Calculated properties

Task: estimate the r2SCAN meta-GGA result for Sc5Ag4Al (space group P4/mmm) (+0.75% biaxial strain in the (100) plane).
Answer: length of lattice vector c 17.21 Å, ρ_calc 5.691 g/cc, nearest-neighbor distance averaged over all atoms 2.946 Å, smallest first-neighbour distance of aluminum 2.959 Å, longest Al–neighbour distance in the first coordination sphere 2.959 Å and strain component in the direction normal to (100) -1.016 %